We ran LAK on Na$_{2}$O (Fm$\bar{3}$m) and found that its CBM effective mass is 0.37 m_0.
When GeSiC$_{2}$ (P$\bar{4}$m2) (uniaxially strained by -1% along [001]) is calculated with mBJ+SOC, the CBM effective mass is 0.33 m_0.
We ran GGA-PBE on fluorite-type BaF$_{2}$ and found that its CBM effective mass is 0.49 m_0.
We ran GGA-PBEsol on BeWO$_{4}$ (F$\bar{4}$3m) and found that its CBM effective mass is 2.92 m_0.
When AlB$_{2}$N$_{3}$ (I$\bar{4}$m2) ((001) biaxial strain, ε$_{∥}$ = +1.6%, ε$_{⊥}$ = 0) is calculated with revPBE, the CBM effective mass is 0.40 m_0.
When AlBPSb (P3m1) is calculated with GGA-PBEsol, the CBM effective mass is 0.26 m_0.
We ran r²SCAN+SOC on TiRuAl$_{2}$ (F$\bar{4}$3m) and found that its CBM effective mass is 0.44 m_0.
We ran revTPSS on InAlN2 (P3m1) and found that its CBM effective mass is 0.11 m_0.
We ran r²SCAN+D3(BJ) on Ba$_{3}$Al$_{3}$SiGe$_{2}$H$_{3}$ (R3) and found that its CBM effective mass is 0.26 m_0.
When Ca2PCl (R-3m) is calculated with GGA-PBEsol, the CBM effective mass is 0.45 m_0.
We ran r²SCAN on alpha-CsHF$_{2}$ and found that its CBM effective mass is 0.51 m_0.
When Ca$_{2}$ZnN$_{2}$ (I4/mmm) (+0.8% isotropic strain within the (001) plane) is calculated with GGA-PBEsol, the CBM effective mass is 1.26 m_0.
We ran PBEsol+SOC on Al$_{2}$AsSb (P$\bar{4}$m2) and found that its CBM effective mass is 0.12 m_0.
When wurtzite BeO (P6$_{3}$mc) (at 6 gigapascals) is calculated with DFT-LDA, the CBM effective mass is 0.69 m_0.
When SnSi3O8 (Immm) is calculated with r²SCAN, the CBM effective mass is 0.36 m_0.
We ran rSCAN on rock-salt BaTe (uniaxially strained by -1.5% along [110]) (remark: doubtful) and found that its CBM effective mass is 0.37 m_0.
When ScAlN2 (R-3m) is calculated with GGA-PBE, the CBM effective mass is 0.37 m_0.
When A-type La$_{2}$O$_{3}$ (uniaxially strained by -2.4% along [0001]) is calculated with WC, the CBM effective mass is 1.23 m_0.
We ran GGA-PBEsol on ceria (CeO2) (Fm-3m) (at 10 GPa) (remark: doubtful) and found that its CBM effective mass is 2.87 m_0.
We ran GGA-PBEsol on zinc-blende CdTe (F-43m) and found that its CBM effective mass is 0.05 m_0. When CdTe (F-43m) is measured, the electron mass is 0.096 m_e (zincblende, 298 K).
We ran DFT-LDA on Li$_{4}$HI$_{3}$ (Pm$\bar{3}$m) (remark: doubtful) and found that its CBM effective mass is 0.50 m_0.
When zinc-blende ZnS (F$\bar{4}$3m) is calculated with r²SCAN, the CBM effective mass is 0.20 m_0. In experiments on it, the electron mass is 0.34 m_e (cubic).
We ran GGA-PBEsol on layered LiCoO2 (R-3m) (at 10 GPa) and found that its CBM effective mass is 1.58 m_0.
We ran PBEsol+D3(BJ) on GaAl2P2As (P3m1) (+2% biaxial strain in the (0001) plane) and found that its CBM effective mass is 0.33 m_0.
When T2-MgAl$_{2}$C$_{2}$ (-1.6% isotropic strain within the (11$\bar{2}$0) plane) is calculated with PBE+D3(BJ), the CBM effective mass is 0.36 m_0.
When Rb$_{2}$Te (Fm$\bar{3}$m) (fixed Rb$_{2}$Se cell) is calculated with rSCAN, the CBM effective mass is 0.30 m_0.
We ran GGA-PBE on Sc$_{2}$GaN$_{3}$ (I4/mmm) (uniaxially strained by -1.5% along [001]) and found that its CBM effective mass is 0.25 m_0.
When KLaS2 (R-3m) is calculated with TPSS, the CBM effective mass is 0.66 m_0.
When InGaAlP$_{3}$ (P3m1) is calculated with DFT-LDA, the CBM effective mass is 0.13 m_0.
We ran revPBE on cubic perovskite CsHgF$_{3}$ and found that its CBM effective mass is 0.32 m_0.
We ran GFN1-xTB (tight binding) on zinc-blende SiGe (F$\bar{4}$3m) (-1% isotropic strain within the (001) plane) (remark: doubtful: the gap is so narrow that the bands may be inverted) and found that its CBM effective mass is 0.30 m_0.
We ran GGA-PBEsol on B1 SrO and found that its CBM effective mass is 0.50 m_0. In experiments on SrO (Fm-3m), the electron mass is 0.77 m_e (polaron, Hall mobility).